Crystal, Space group, Case, Method, Remark, Work function φ [eV], lab value
WN, Pm-3m, "(110) surface, 3.9 Å film", HSE, doubtful, 3.71, WN (phase not stated): work function 5 eV
ordered Hf0.5Zr0.5As0.5P0.5, "R3m, rhombohedral", "(11-20) slab, 7.3 Å thick layer", DFT-LDA, -, 4.24, -
IrRuMgGe, "F-43m, cubic", "(110) slab, 8.5 Å thick layer", GGA-PBEsol, -, 4.46, -
L21 InPd2Mn, -, "(110) slab, 8.9 Å thick layer", HSE, -, 4.44, -
Mn3Ba2As2O2, "I4/mmm, tetragonal", "(100) slab, 7.8 Å thick layer", GGA-PBEsol, not the ground state, 3.09, -
InAu3Y3Mg2, "Amm2, orthorhombic", "(010) slab, 6.5 Å thick layer", GGA-PBEsol, -, 3.36, -
PtNiO2, R-3m, "(11-20) surface, 5.7 Å film", HSE, not the ground state; doubtful, 5.21, -
Zn3ZrSc, -, "(010) film, ≈13-Å-thick layer with the outermost Sc substituted by Lu, indices in the ordered crystal's lattice basis", r²SCAN, -, 2.85, -